Calculations on YMnRu in Imma with r²SCAN+SOC yield an orbital moments (spins along a, Mn) of 0.011 μB and an orbital moments (spins along c, Mn) of 0.006 μB.
With r²SCAN+SOC, we obtain for FePd2 in P-3m1 an orbital moments (spins along c, Fe) of 0.069 μB, an orbital moments (spins along a, Fe) of 0.046 μB and an orbital moments (spins along a, Pd) of 0.033 μB.
With r²SCAN+SOC, we obtain for MnFeCoGa in Pmmm an orbital moments (spins along a, Ga) of -0.002 μB.
With r²SCAN+SOC, we obtain for ScCo5Zn7 in Imm2 an orbital moments (spins along c, Sc) of -0.006 μB and an orbital moments (spins along b, Sc) of -0.009 μB.
Calculations on AlMn₅Ta₄ in P4/mmm with r²SCAN+SOC yield an orbital moments (spins along c, Al) of -0.003 μB and an orbital moments (spins along a, Al) of -0.004 μB.
With r²SCAN+SOC, we obtain for AuPdMn₂ in Pmmm an orbital moments (spins along b, Mn) of 0.004 μB and an orbital moments (spins along c, Mn) of 0.004 μB.
With r²SCAN+SOC, we obtain for CrYSi₂ in Cmcm an orbital moments (spins along b, Cr) of -0.009 μB and an orbital moments (spins along a, Cr) of -0.010 μB.
With r²SCAN+SOC, we obtain for AlCoFe₁₄ in Cmmm an orbital moments (spins along c, Al) of -0.002 μB and an orbital moments (spins along a, Al) of -0.002 μB.
With r²SCAN+SOC, we obtain for Zn₃Pt₁₂Mn in P4/mmm an orbital moments (spins along c, Mn) of 0.025 μB and an orbital moments (spins along a, Mn) of 0.030 μB.
Calculations on RhFeAs in P2₁/m with r²SCAN+SOC yield an orbital moments (spins along [−0.23 0 1], Fe) of 0.041 μB, an orbital moments (spins along [−0.23 0 1], Rh) of 0.010 μB and an orbital moments (spins along b, Fe) of 0.039 μB.
With r²SCAN+SOC, we obtain for NiFe₂B in I4̄ an orbital moments (spins along c, B) of -0.003 μB and an orbital moments (spins along a, B) of -0.002 μB.
With r²SCAN+SOC, we obtain for GaFe₂ in P6₃/mmc an orbital moments (spins along c, Ga) of -0.003 μB and an orbital moments (spins along a, Ga) of -0.002 μB.
With r²SCAN+SOC, we obtain for V₃CrMgS₈ in R3m an orbital moments (spins along c, Cr) of -0.018 μB and an orbital moments (spins along a, Cr) of -0.017 μB.
With r²SCAN+SOC, we obtain for Pd₇MnSb₂ in I4/mmm an orbital moments (spins along c, Mn) of 0.016 μB and an orbital moments (spins along a, Mn) of 0.014 μB.
Calculations on FeV₃Hf₂ in P6₃/mmc with r²SCAN+SOC yield an orbital moments (spins along c, V) of -0.017 μB, an orbital moments (spins along [120], V) of -0.039 μB and an orbital moments (spins along [120], Fe) of 0.033 μB.
With r²SCAN+SOC, we obtain for SnPd₆V in P4/mmm an orbital moments (spins along c, V) of -0.005 μB and an orbital moments (spins along a, V) of 0.011 μB.
With r²SCAN+SOC, we obtain for Fe₈NbTi₃ in R3m an orbital moments (spins along c, Nb) of -0.006 μB.
With r²SCAN+SOC, we obtain for FeCoPdPt in I-4m2 an orbital moments (spins along a, Pd) of 0.015 μB and an orbital moments (spins along a, Pt) of 0.104 μB.
Calculations on IrNi₄Ti in C2/m with r²SCAN+SOC yield an orbital moments (spins along [1 0 −0.18], Ti) of -0.005 μB, an orbital moments (spins along [1 0 −0.18], Ir) of 0.014 μB and an orbital moments (spins along b, Ir) of 0.023 μB.
With r²SCAN+SOC, we obtain for GaMn₂Zr₃ in P4/mmm an orbital moments (spins along c, Mn) of -0.003 μB and an orbital moments (spins along a, Mn) of 0.002 μB.
Calculations on Ni₇Fe₂ in P3̄1m with r²SCAN+SOC yield an orbital moments (spins along c, Fe) of 0.058 μB and an orbital moments (spins along [1 −1 0], Fe) of 0.049 μB.
With r²SCAN+SOC, we obtain for Ni₉Mn₂Zr in P4/mmm an orbital moments (spins along c, Mn) of 0.014 μB and an orbital moments (spins along a, Mn) of 0.013 μB.
With r²SCAN+SOC, we obtain for Al₂Fe₄Mn₂C in P4/mmm an orbital moments (spins along c, Mn) of 0.023 μB and an orbital moments (spins along a, Mn) of 0.019 μB.
Calculations on FeYGe₂O₇ in C2/m with r²SCAN+SOC yield an orbital moments (spins along [0.28 0 1], Fe) of 0.015 μB and an orbital moments (spins along [1 0 0.03], Fe) of 0.014 μB.